Simulation summary

r2SCAN+rVV10 predicts that a Si atom (in SiH3; bonded to 3 H, and to Al of the surface) of the adsorbed product of the step SiH4 → SiH3* + H* on bare Al(111) (coverage 0.91 per nm²) (remark: the product may have lower forms) has a minimum Si–H bond length of 1.49 Å, a max. Si-H bond distance of 1.50 Å, an adsorbate–surface Si–Al bond length of 2.50 Å and a height above the topmost non-hydrogen atom of the adsorbate-free surface of 2.7 Å.
r2SCAN+rVV10 predicts that a Si atom (in SiH3; bonded to 3 H, and to 2 Ti of the surface) of the adsorbed product of the step SiH4 → SiH3* + H* on bare (100) face of TiN (surface coverage 0.86 nm⁻²) (remark: the program warned about the relaxation's electronic state; the product may have lower forms) has a minimum Si–H bond length of 1.50 Å, a max. Si-H bond distance of 1.57 Å, a shortest Si(adsorbate)–Ti(surface) bond length of 2.63 Å, a distance from Si to the farthest surface Ti atom bonded to it of 3.02 Å and a height above the topmost non-hydrogen atom of the adsorbate-free surface of 2.4 Å.
r2SCAN+rVV10 gives a Si atom (bonded to 4 H) of intact adsorbed SiH4 on AlN(0001) surface with three F atoms per four surface Al atoms (surface coverage 1.00 nm⁻²) (remark: the slab has an unscreened polarization field; a bond of the surface opens) a minimum Si–H bond length of 1.47 Å, a max. Si-H bond distance of 1.54 Å and a height above the topmost non-hydrogen atom of the adsorbate-free surface of 1.3 Å.